According to r2SCAN, GaGe4Ni2Y4 (space group C2/m) has a heat of formation of -0.84 eV per atom.

At the r2SCAN + spin-orbit coupling level, CaNb2O6 (space group C2/m) shows a spin splitting of the valence band of 0.00 meV, a spin-splitting parameter α of the valence band of 0.00 eV Å, a spin splitting ΔCB of 0.00 meV and a spin-splitting parameter α of the conduction band of 0.00 eV Å.

According to r2SCAN, LaMg2Zn3 (space group P6/mmm) has an unscreened Drude plasma energy of 4.31 eV, a minimum Drude plasma frequency over polarization directions of 4.07 eV, an energy of the lowest plasmon mode of 11.34 eV, a −Re(ε)/Im(ε) at a wavelength of 633 nm of 0.44, an opaque-surface solar absorptance α_sol of 35 % and a visible light transmittance of a 10 nm film of 19 %.

At the r2SCAN level, F9K3NaZn2 (space group P-3m1) shows a heat of formation of -2.72 eV per atom.

At the r2SCAN shifted to the HSE06 gap level, B3Ca4EuO10 (space group Cm) shows a n (E ∥ b, λ = 589 nm) of 1.68, a refractive index at 589 nm in a direction 23° from the a axis of 1.69 and a n(589 nm) at 35° from c of 1.70.

According to r2SCAN, AcAu2Pd3 (space group P6/mmm) has a minimum Pd–Au interatomic distance of 2.75 Å and a minimum Ac–Au interatomic distance of 3.23 Å.

At the r2SCAN+rVV10 level, TlPbInBr6 (space group P-31c) shows a ⟨q_Bader⟩(Tl) of 0.72 e, a ⟨q_Bader⟩(Pb) of 1.21 e, a ⟨q_Bader⟩(In) of 1.54 e and a ⟨q_Bader⟩(Br) of -0.58 e.

At the r2SCAN level, B2PuTc (space group Pnma) shows a density of electronic states at εF of 0.45 per eV per atom.

According to r2SCAN+rVV10, Ba4S2SeTe (space group P2/m) has a C46 of 11.4 GPa.

At the HSE06 level, CuPrSSe2Sr (space group Cmcm) (remark: 4f levels left out) shows a calculated E_gap of 1.77 eV.

At the r2SCAN level, AuGa4Pd3 (space group R3) shows a number of electrons in occupied 4p states per Ga atom of 2.1 and a Ga 4p-band center vs. EF (occupied states) of -4.51 eV.

According to r2SCAN, powellite (CaMoO4) has a B0 of 85 GPa. Experiment gives it a bulk modulus of 81.92 GPa (293 K, adiabatic, Hill average from single-crystal elastic constants).

At the r2SCAN level, LaNiAgGe2 (space group I-4m2) shows an absolute value of the nuclear quadrupole coupling constant of germanium of 33.7 MHz and a position of the highest-frequency peak in the germanium NQR spectrum of 5.57 MHz.

According to r2SCAN+rVV10, C9H6AuClN3PS3 (space group P-1) has a conduction-band density-of-states effective mass of 7.3 mₑ, a conduction band effective density of states Nc at 300 K of 5e+20 cm⁻³, a splitting between the lowest and second-lowest conduction bands of 0.00 eV, an effective mass of a hole (m*h) of 21 mₑ, a hole DOS effective mass of 13 mₑ and an effective density of states for holes at T = 300 K of 1.2e+21 cm⁻³.

According to r2SCAN+rVV10, Nb2NiSe6 (space group C2/m) has an interband ε2 at 0.5 eV of 14, an interband ε2 at 0.75 eV of 6.1, an interband ε2 at 1 eV of 5.1, an interband ε2 at 1.25 eV of 6.6, an interband ε2 at 1.5 eV of 6.9 and an interband ε2 at 2 eV of 11.

According to r2SCAN+U, F8Na2NpPb (space group Pmmm) has a μ_Np of 2.61 Bohr magnetons.

According to r2SCAN, CrIr2V (space group P4/mmm) has a N(EF) with SOC of 0.66 per eV per atom and an E_coh (SOC) of 5.63 eV per atom.

At the r2SCAN+rVV10 shifted to the HSE06 gap level, C30H24CoN4O8 (space group P-1) shows a refractive index at 589 nm in a direction 52° from the a axis of 1.54, a n(589 nm) at 50° from c of 1.87 and a real part of the refractive index at 589 nm with the electric field 48° off the b axis of 2.08.

At the r2SCAN+U level, Li2O15V6 (space group C2/m) shows a heat of formation of -2.38 eV per atom.

At the r2SCAN+rVV10 level, C7H7Cl5Ru (space group P-1) shows a hole band mass in a direction inclined at 17° to [100] of 5.4 mₑ and a hole effective mass at 11° from [10−1] of 8.4 mₑ.

At the r2SCAN+rVV10 level, Fr3MoS4 (space group Pmmn) shows a saturation magnetic polarisation Js of 0.041 T and a DOS spin polarization at EF of 100 %.

According to r2SCAN, Ag2In6Sn (space group C2/m) has a heat of formation of 0.03 eV per atom.

According to r2SCAN+rVV10 shifted to the HSE06 gap, C13H15N3O3 (space group Cc) has a n (E ∥ b, λ = 589 nm) of 1.62, a n(589 nm) at 48° from c of 1.86 and a refractive index at 589 nm in a direction 35° from the a axis of 2.00.

At the r2SCAN+rVV10 level, Ca2LaScSe4 (space group P2/m) shows a minimum Sc–Se interatomic distance of 2.84 Å, a minimum Ca–Se interatomic distance of 2.86 Å and a minimum La–Se interatomic distance of 2.97 Å.